Calculated properties

| Compound | Space group | System | Functional | Remark | Result |
|---|---|---|---|---|---|
| face-centered cubic Pt(111)/hexagonal MoSe$_{2}$(0001) Schottky contact | - | - | r2SCAN+rVV10 with HSE06 band edges | this method failed a lab check: a barrier's change between two metals on one substrate | electron barrier 0.774 eV; hole barrier 0.628 eV |
| B2 NdCd(110)/monoclinic InGa$_{3}$N$_{4}$(010) [wurtzite (11-20)] Schottky contact | - | - | r2SCAN+rVV10 with HSE06 band edges | this method failed a lab check: a barrier's change between two metals on one substrate; 4f levels left out | electron barrier 0.231 eV; hole barrier 1.96 eV |
| I4/m Zr5Te4(110) on I41/amd TiO2(112) | - | - | r2SCAN+rVV10 with HSE06 band edges | this method failed a lab check: a barrier's change between two metals on one substrate | electron barrier 0.164 eV; hole barrier 3.43 eV |
| orthorhombic Rh$_{2}$Ir | Cmcm | - | r2SCAN | - | shear modulus 187 GPa; Young's modulus 467 GPa |
| P21/c Pd7Se2(10-1) on P-6m2 WC(10-10) | - | - | r2SCAN+rVV10 | - | work of separation 3.12 J/m²; shortest distance across 1.93 Å; contact potential -0.628 eV |
| cubic Ir(111) on top of trigonal CaMg$_{2}$Sb$_{2}$(0001) | - | - | r2SCAN+rVV10 | - | shortest distance across 2.65 Å; interface dipole 2.64 eV |
| Ti6Ge2C | P-3m1 | (01-11) surface | r2SCAN | - | surface energy 1.81 J/m2 |
| orthorhombic SiSe$_{2}$(100) on cubic MgAl$_{2}$O$_{4}$(111), fit 2 | - | - | r2SCAN+rVV10 with HSE06 band edges | - | valence offset (film less substrate) -0.657 eV; conduction offset (film less substrate) -5.27 eV |